First-principles data

LiAlSi2O6 in #15 by r2SCAN meta-GGA → share of the strongest infrared line between 770 and 1250 cm⁻¹ in the strength of all 16 %, strength of the strongest infrared line between 770 and 1250 cm⁻¹ 1237 km/mol per formula unit, strength per volume of all the infrared lines between 770 and 1250 cm⁻¹ 40.37 km/mol per Å³